Calculated properties

r²SCAN predicts that CuMnS₂ in R3m, rhombohedral has a ΔE_f of -0.68 eV atom⁻¹.

r²SCAN predicts that ZrZnIn in P6₃/mmc, hexagonal has a ΔE_f of -0.36 eV atom⁻¹.

r2SCAN+rVV10 gives LiIn₅Se₄S₄ in F4̄3m, cubic a ΔE_f of -0.83 eV atom⁻¹.

r²SCAN gives Y3W2SbO12 in P2 a ΔE_f of -2.91 eV atom⁻¹.

r²SCAN gives Sm₅ZrN₆ in P6₃/mmc, hexagonal a ΔE_f of -1.72 eV atom⁻¹.

r²SCAN predicts that AgPd3S4 in P2/m has a ΔE_f of -0.35 eV atom⁻¹.

r²SCAN gives Er3Rh2Ge3 in Cmcm a ΔE_f of -1.05 eV atom⁻¹.

r2SCAN+rVV10 predicts that Na3Cd14RhTe16 in C2 has a ΔE_f of -0.50 eV atom⁻¹.

r²SCAN predicts that LaSiTe₃ in R3̄, rhombohedral has a ΔE_f of -0.95 eV atom⁻¹.

r²SCAN predicts that Co₄Sc₃Cr₂V₃O₁₆ in P2₁, monoclinic has a ΔE_f of -2.51 eV atom⁻¹.

PBEsol predicts that Cu₁₂AsSe₅ in P1, triclinic has a ΔE_f of -0.05 eV atom⁻¹.

HSE06 gives SrFe₇Sc₁₅InS₃₂ in Cm, monoclinic a ΔE_f of -1.75 eV atom⁻¹.

r²SCAN predicts that Ag₈BeV₇F₄₈ in C2/m, monoclinic has a ΔE_f of -2.46 eV atom⁻¹.

r²SCAN gives U₃Ni₃As₄ in I4̄3d, cubic a ΔE_f of -0.84 eV atom⁻¹.

r²SCAN gives Zr₄W₃Re₅ in R3̄m, rhombohedral a ΔE_f of -0.31 eV atom⁻¹.

r²SCAN predicts that Cs2PoTeO6 in Fm-3m has a ΔE_f of -1.24 eV atom⁻¹.